the Ca2CdAs2(110) surface (space group Cmc21) (12.4 Å film) was studied in LDA (remark: doubtful: it includes the strain energy of another functional's geometry), where its E_surf equals 1.0 J m-2.

Within r²SCAN, the (101) surface of Zr4GeSi (space group P4/mcc) (4.1 Å film) is found to have an E_surf of 2.0 J m-2.

Within r²SCAN, the NaYTl2Cl6(11-20) surface (space group R-3) (11.3 Å film) is found to have an E_surf of 0.3 J m-2.

The (110) surface of PdAuIn2 (space group P4/mmm) (9.4 Å film) was studied in HSE (remark: doubtful: it includes the strain energy of another functional's geometry), where its E_surf equals 0.6 J m-2.

The (100) surface of HfTaSi (space group P4/nmm) (7.6 Å film) was studied in GGA-PBEsol, where its E_surf equals 2.7 J m-2.

Within GGA-PBEsol, the GdFeO3-type YVO3(001) surface (5.2 Å film) is found to have an E_surf of 1.5 J m-2.

the VPt2Pd6(100) surface (space group Fmmm) (3.8 Å film) was studied in r²SCAN, where its E_surf equals 1.9 J m-2.

the Cd3Hg2Se2Te3(010) surface (space group Cm) (9.0 Å film) was studied in r²SCAN, where its E_surf equals 0.2 J m-2.

the V5Ga3(100) surface (space group I-4m2) (7.3 Å film) was studied in r²SCAN, where its E_surf equals 2.4 J m-2.

Within PBEsol+D3(BJ), the BaZnIn3(100) surface (space group I4mm) (9.4 Å film) (remark: doubtful: it includes the strain energy of another functional's geometry) is found to have an E_surf of 1.1 J m-2.

the Ta4Nb3(0001) surface (space group R-3m) (19.8 Å film) was studied in PET-OMAD-S (machine-learned potential), where its E_surf equals 2.6 J m-2.

Within AM05, the ZrPd2O6(11-20) surface (space group P-31m) (7.6 Å film) (remark: doubtful: it includes the strain energy of another functional's geometry) is found to have an E_surf of 1.6 J m-2.